First-principles data

Compound	Space group	Method	Result
C15H13BrO3S	P2_1	r²SCAN+rVV10	unsigned quadrupole coupling constant (QCC) of Br 569 MHz; highest Br NQR frequency 286 MHz
C20H32Cl2MnN4O12	P-1	r²SCAN+rVV10	unsigned quadrupole coupling constant (QCC) of Cl 3.68 MHz; highest Cl NQR frequency 1.93 MHz
CrOF	P2_1/c	r²SCAN+U	unsigned quadrupole coupling constant (QCC) of O 5.16 MHz; highest O NQR frequency 1.52 MHz; Vzz(F) -8.72 ×10²¹ V/m²; F quadrupolar asymmetry parameter ηQ 0.48
LaGa4Al2	Immm	r2SCAN	unsigned quadrupole coupling constant (QCC) of Al 11.0 MHz; highest Al NQR frequency 3.24 MHz
Na2MgHf2Te6	C2/m	r²SCAN+rVV10	unsigned quadrupole coupling constant (QCC) of Mg 1.69 MHz; highest Mg NQR frequency 0.489 MHz; Vzz(Hf) -4.65 ×10²¹ V/m²; Hf quadrupolar asymmetry parameter ηQ 0.32; unsigned quadrupole coupling constant (QCC) of Hf 379 MHz; highest Hf NQR frequency 80.3 MHz
ScTa2Al4	I4/mmm	r2SCAN	unsigned quadrupole coupling constant (QCC) of Ta 2028 MHz; highest Ta NQR frequency 435 MHz; Vzz(Al) -3.45 ×10²¹ V/m²; Al quadrupolar asymmetry parameter ηQ 0.32; unsigned quadrupole coupling constant (QCC) of Al 12.2 MHz; highest Al NQR frequency 3.60 MHz
TaMoSi	P-62m	r2SCAN	unsigned quadrupole coupling constant (QCC) of Mo 2.25 MHz; highest Mo NQR frequency 0.615 MHz
Ag3Sc2GeSe6	C2/m	r2SCAN	unsigned quadrupole coupling constant (QCC) of Ge 4.90 MHz; highest Ge NQR frequency 0.782 MHz
Cs2Be3S4	Ibam	r2SCAN	unsigned quadrupole coupling constant (QCC) of S 5.61 MHz; highest S NQR frequency 3.10 MHz
C24H42Br2N2S2Si2	P-1	r²SCAN+rVV10	unsigned quadrupole coupling constant (QCC) of Br 571 MHz; highest Br NQR frequency 286 MHz
SrCuZn6	P4/mmm	r2SCAN	unsigned quadrupole coupling constant (QCC) of Cu 7.95 MHz; highest Cu NQR frequency 3.98 MHz
CaLa2Zn	P4/mmm	r2SCAN	unsigned quadrupole coupling constant (QCC) of La 32.9 MHz; highest La NQR frequency 7.04 MHz; Vzz(Zn) 0.29 ×10²¹ V/m²; Zn quadrupolar asymmetry parameter ηQ 0.00; unsigned quadrupole coupling constant (QCC) of Zn 0.841 MHz; highest Zn NQR frequency 0.252 MHz
Sr2CaMgSe4	P2/m	r²SCAN+rVV10	unsigned quadrupole coupling constant (QCC) of Mg 0.713 MHz; highest Mg NQR frequency 0.197 MHz
Sr2Pt4GaGe3	P-4m2	r2SCAN	unsigned quadrupole coupling constant (QCC) of Ga 10.7 MHz; highest Ga NQR frequency 5.33 MHz
Ag2ZrIn	P4mm	r2SCAN	unsigned quadrupole coupling constant (QCC) of In 63.3 MHz; highest In NQR frequency 10.5 MHz
MgPd8Cu2	C2/m	r2SCAN	unsigned quadrupole coupling constant (QCC) of Cu 3.44 MHz; highest Cu NQR frequency 1.86 MHz
Rb2SrOs2O7	I4/mmm	r2SCAN	unsigned quadrupole coupling constant (QCC) of Sr 5.04 MHz; highest Sr NQR frequency 0.840 MHz
K2ThSi3O9	P6_3/m	r2SCAN	unsigned quadrupole coupling constant (QCC) of Th 457 MHz; highest Th NQR frequency 137 MHz; Vzz(Si) 3.00 ×10²¹ V/m²; Si quadrupolar asymmetry parameter ηQ 0.91
Bi2ZrF11	Ibam	r2SCAN	unsigned quadrupole coupling constant (QCC) of Zr 26.5 MHz; highest Zr NQR frequency 7.19 MHz
La2Mn2C2N	C2/m	r2SCAN	unsigned quadrupole coupling constant (QCC) of N 0.211 MHz; highest N NQR frequency 0.198 MHz
CsMo3Te3	P6_3/m	r²SCAN+rVV10	unsigned quadrupole coupling constant (QCC) of Mo 3.66 MHz; highest Mo NQR frequency 1.06 MHz; Vzz(Te) -18.1 ×10²¹ V/m²; Te quadrupolar asymmetry parameter ηQ 0.74
InGaSe3	C2/m	r²SCAN+rVV10	unsigned quadrupole coupling constant (QCC) of Ga 34.5 MHz; highest Ga NQR frequency 18.7 MHz
Ag3NiBr2F6	C2/m	r²SCAN+U	unsigned quadrupole coupling constant (QCC) of Br 218 MHz; highest Br NQR frequency 119 MHz
CaLa3Rh2Si6	P6/mmm	r2SCAN	unsigned quadrupole coupling constant (QCC) of La 35.5 MHz; highest La NQR frequency 6.92 MHz; Vzz(Rh) 14.7 ×10²¹ V/m²; Rh quadrupolar asymmetry parameter ηQ 0.00; Vzz(Si) -1.49 ×10²¹ V/m²; Si quadrupolar asymmetry parameter ηQ 0.48
Li2Sr8B20O36(B2O5)(OH)2	P-1	r2SCAN	unsigned quadrupole coupling constant (QCC) of H 0.308 MHz; highest H NQR frequency 0.234 MHz
ZnVF6	C2/m	r²SCAN+U	unsigned quadrupole coupling constant (QCC) of V 13.8 MHz; highest V NQR frequency 2.95 MHz
La2NiAl7Ge4	P-42_1m	r2SCAN	unsigned quadrupole coupling constant (QCC) of Ni 4.12 MHz; highest Ni NQR frequency 2.06 MHz
NaGa(SeO4)2	C2/m	r2SCAN	unsigned quadrupole coupling constant (QCC) of Ga 11.0 MHz; highest Ga NQR frequency 5.71 MHz; Vzz(Se) -6.58 ×10²¹ V/m²; Se quadrupolar asymmetry parameter ηQ 0.33
Ca2NiIr3Si4	P-4m2	r2SCAN	unsigned quadrupole coupling constant (QCC) of Ni 3.02 MHz; highest Ni NQR frequency 1.51 MHz
Rb2SrCd2S4	C2/m	r²SCAN+rVV10	unsigned quadrupole coupling constant (QCC) of Sr 59.0 MHz; highest Sr NQR frequency 9.81 MHz; Vzz(Cd) -7.76 ×10²¹ V/m²; Cd quadrupolar asymmetry parameter ηQ 0.55
ZrTa4Nb	P-3m1	r2SCAN	unsigned quadrupole coupling constant (QCC) of Nb 36.1 MHz; highest Nb NQR frequency 6.02 MHz
Sr2VF6	P2_1/c	r²SCAN+U	unsigned quadrupole coupling constant (QCC) of V 1.97 MHz; highest V NQR frequency 0.404 MHz